When ScTaO4 (space group P21) is calculated with r2SCAN, the average distance from Sc to its 7 nearest neighbors is 2.169 angstrom.